Computed values

## orthorhombic Sn2BAs in Cmcm
PET-OMAD-S (machine-learned potential) results
bulk modulus: 65 GPa

## ZrCo5 in F-43m
PET-OMat-S (machine-learned potential) results
bulk modulus: 159 GPa

## trigonal TaMo2CN2 in P3m1
PET-OMat-S (machine-learned potential) results
bulk modulus: 337 GPa

## rhombohedral As2S2Se in R3m
rev-vdW-DF2 results
bulk modulus: 43 GPa

## orthorhombic MgWMn2B4 in Pmmm
PBEsol results
bulk modulus: 200 GPa

## monoclinic Sn4Ga2S in C2/m
PET-OMat-S (machine-learned potential) results
bulk modulus: 39 GPa

## monoclinic GaAsAl4N2P4 in Cm
PET-OMAD-S (machine-learned potential) results
bulk modulus: 88 GPa

## tetragonal LaCoAl6 in P4/mmm
PBEsol results
bulk modulus: 91 GPa

## tetragonal CaPtN in P4_2/mmc
SevenNet-l3i5 (machine-learned potential) results
bulk modulus: 94 GPa

## hexagonal Ga4SiC4 in P6_3mc
PBEsol results
bulk modulus: 159 GPa

## tetragonal ScRu2P2 in I4/mmm
PET-MAD-S 1.6 (machine-learned potential) results
bulk modulus: 164 GPa

## HfZrO4 in Cmmm
PET-OMat-S (machine-learned potential) results
bulk modulus: 203 GPa

## CdCrSi4O10 in P4/ncc
r²SCAN results
bulk modulus: 120 GPa

## triclinic Pt7Mn4 in P-1
PET-OMat-S (machine-learned potential) results
remark: not the ground state
bulk modulus: 153 GPa

## monoclinic MoIrAu in P2_1/m, fixed MoIrNi cell
PBEsol results
bulk modulus: 539 GPa

## α-quartz germanium dioxide in P3_121
PET-MAD-S 1.6 (machine-learned potential) results
bulk modulus: 39 GPa
experimental value: bulk modulus 39.1 GPa (quartz structure, isothermal, neutron diffraction compression)

## tetragonal Ba3Bi2S7 in I4/mmm
MACE-MPA-0 (machine-learned potential) results
bulk modulus: 36 GPa

## tetragonal Ce2MnIr4As3 in P-4m2
MACE-MPA-0 (machine-learned potential) results
remark: not the ground state
bulk modulus: 164 GPa

## tetragonal Mo2Ag2CuAl3 in P4mm
r²SCAN results
bulk modulus: 152 GPa

## cubic NaBiTa2O6 in Fm-3m
MACE-MPA-0 (machine-learned potential) results
bulk modulus: 192 GPa

## Co2Cu3Al3 in Pmmm
PET-OMat-S (machine-learned potential) results
bulk modulus: 140 GPa

## orthorhombic Ta5Nb3N8 in Amm2
MACE-MPA-0 (machine-learned potential) results
bulk modulus: 350 GPa

## cubic ZnAg3 in Pm-3m
PBEsol results
bulk modulus: 116 GPa

## hexagonal HfZrSbP in P-6m2, fixed HfZrAsP cell
PET-MAD-S 1.6 (machine-learned potential) results
bulk modulus: 163 GPa